Computed values

We ran r²SCAN on InIr2NiB (P4/mmm, No. 123) and found that its Drude plasma frequency is 2.24 eV, its rms electron group velocity at E_F is 3.37 ×10⁵ m/s, its bulk resistivity × electron mean free path is 37.9 ×10⁻¹⁶ Ω m², its ħω_p,min is 2.01 eV, its plasma frequency along the direction where it is highest is 2.64 eV and its resistivity × MFP along the best axis is 25.6 ×10⁻¹⁶ Ω m². When Pt2Mo3N (P4132, No. 213) is calculated with r²SCAN, the Drude plasma frequency is 1.25 eV, the rms electron group velocity at E_F is 2.07 ×10⁵ m/s and the bulk resistivity × electron mean free path is 70.9 ×10⁻¹⁶ Ω m². When InZnAg6Sr2 (C2/m, No. 12) is calculated with r²SCAN, the Drude plasma frequency is 3.99 eV, the rms electron group velocity at E_F is 5.99 ×10⁵ m/s, the bulk resistivity × electron mean free path is 20.1 ×10⁻¹⁶ Ω m², the ħω_p,min is 3.23 eV, the plasma frequency along the direction where it is highest is 4.91 eV and the resistivity × MFP along the best axis is 14.0 ×10⁻¹⁶ Ω m². We ran r²SCAN on Sn3GaBa2 (Cm, No. 8) and found that its Drude plasma frequency is 2.91 eV, its rms electron group velocity at E_F is 5.09 ×10⁵ m/s, its bulk resistivity × electron mean free path is 30.6 ×10⁻¹⁶ Ω m², its ħω_p,min is 2.64 eV, its plasma frequency along the direction where it is highest is 3.05 eV and its resistivity × MFP along the best axis is 27.8 ×10⁻¹⁶ Ω m².